Computed values

formula  space group  case  method  remark  result
W  Pm-3n  Pd migration by the interstitial mechanism  r²SCAN  not checked against measurements; activation energies built on it missed their lab check  migration barrier (in all three dimensions) 0.42 eV
amorphous indium-gallium oxide (2:1 In:Ga)  -  O atom (bonded to 3 In and 1 Ga; 2.90 Å from the defect) at interstitial H (charge -1; as a hydroxyl; nearest metals In at 2.6 Å, In at 2.8 Å, In at 2.8 Å, In at 2.8 Å and Ga at 2.8 Å)  r²SCAN  such values missed their lab check; a learned potential made the glass; metals trap two of the electrons, and in HSE06 such forms are almost never as stable as charge +1; includes a lasting rearrangement of the glass  quadrupole coupling C_Q of ¹⁷O 2.22 MHz; field-gradient asymmetry η 0.36
hafnium nitride  Fm-3m, cubic  diffusion of interstitial P, P_N at rest (N ejected), p(P2) = 1 bar, infinite dilution, compound formation suppressed  r2SCAN+rVV10 + harmonic transition-state theory on rescaled r2SCAN geometries and vibrations  not checked against measurements; the small cell strains the interstitial, raising its energy; the small cell strains the saddle, raising its energy  log10 of the permeability in atoms/(m s) (100 °C) -96.1; log10 of the permeability in atoms/(m s) (400 °C) -45.3; log10 of the permeability in atoms/(m s) (800 °C) -21.6
second intermediate in the aqueous cleavage of the Ge-Ge bond of Ge(OH)2F-GeH3 (a cluster model of germanium) by HF  -  3 further explicit waters, etchant at 1 mol/L, associative path; at this point: with the bond broken and a new group on the center  B3LYP-D4/C-PCM  -  Ge-Ge distance (bond to the leaving group) 4.286 Å
0°-aligned CdCl2-on-HfSe2 heterobilayer with AbC-BcA stacking order  -  stacking notation starts at the bottom, capitals mark anions, common in-plane lattice imposed on the layers  optB86b-vdW  not checked against measurements  valence band maximum relative to the vacuum above -5.667 eV; conduction band minimum relative to the vacuum above -5.083 eV
alpha-quartz germanium dioxide  P3_121, trigonal  F–Al complex (F_O–Al_Ge), charge -1, spin 1/2, about C1 symmetry, nucleus: O with 1 Ge at 1.71 Å and 1 Al at 1.74 Å, 3.23 Å from the atom with the most spin  PBEsol on HSE06 geometries  this charge is never the stable one  isotropic ¹⁷O hyperfine coupling a -25.7 MHz; axial ¹⁷O hyperfine coupling b (A∥ = a + 2b) -0.83 MHz; quadrupole coupling eQVzz/h of ¹⁷O -6.61 MHz; net spin on the atom (in its Voronoi cell) 0.019 electrons
wurtzite GaN  P63mc  Fe on Ga's site next to Zn on Ga's site, charge 0, spin 2, about C1 symmetry, nucleus: Ga with 4 N at 1.94 to 1.98 Å, 3.2 Å from the atom with the most spin  r2SCAN on HSE06 geometries  the isotropic part lacks core polarization; in a test radical the isotropic part was over 25% off the all-electron value  isotropic ⁶⁹Ga hyperfine coupling a 14.0 MHz; axial ⁶⁹Ga hyperfine coupling b (A∥ = a + 2b) 1.54 MHz
interstitial H defect near the a-Al2O3/β-Ga2O3 interface with (-201) orientation  -  site in a-Al2O3 at 4.2 Å from interface no. 2, bound to 1 O in the +1 state and to 2 Al in the -1 state  HSE  one site in one model; this method missed its lab check  isotropic H-1 hyperfine coupling of the atom with the most spin (charge state 0) 1252.7 MHz